DFT results

[RPBE] InP in F-43m, in compression along [110], other stresses relaxed: compressive true stress σ_true at 0.8% compressive strain = 0.66 GPa, compressive true stress σ_true at 2% compressive strain = 1.69 GPa, compressive true stress σ_true at 4% compressive strain = 3.50 GPa, compressive true stress σ_true at 6% compressive strain = 5.43 GPa, compressive true stress σ_true at 8% compressive strain = 7.50 GPa, compressive true stress σ_true at 10% compressive strain = 9.72 GPa
[r2SCAN] diamond-cubic Ge in Fd-3m, interstitial H next to interstitial O, at the measured lattice, charge +1, C2 symmetry, local vibrational mode: the highest of 5, mainly a stretch of O-H: 1D anharmonic fundamental frequency along this mode = 3247 cm^-1, anharmonic first-overtone frequency = 6208 cm^-1, ν_anh(0→1) with D replacing H = 2417 cm^-1, anharmonicity-corrected H/D isotopic wavenumber ratio = 1.343, relative anharmonic correction to the harmonic frequency = -7.2 %
[optB88-vdW//rev-vdW-DF2] the reaction Mo(C2H5)F3* → MoF3* + C2H5* on Mo(110) (remark: the same calculation in rev-vdW-DF2 missed its lab check): reaction barrier measured from the adsorbed reactant = 0.48 eV
[r2SCAN] amorphous In-Ga-Zn-O (In:Ga:Zn = 1:1:2), O atom (bonded to 1 In, 1 Ga and 2 Zn; 3.16 Å from the defect) at an O vacancy holding one H (charge +1; as H on metal; the missing O was bonded to 1 In, 1 Ga and 2 Zn; nearest metals Zn at 1.9 Å, Zn at 1.9 Å, In at 2.3 Å, Ga at 2.9 Å and Ga at 3.6 Å) (remark: not checked against measurements; a learned potential made the glass; without the cell's charged background, about 0.2 eV higher per unit of positive charge; with the core hole its sign may differ): initial-state O 1s core-level binding energy shift relative to the O average in the defect-free film = -0.01 eV, initial-state oxygen 1s core-electron binding energy minus that of the same atom without the defect = -0.11 eV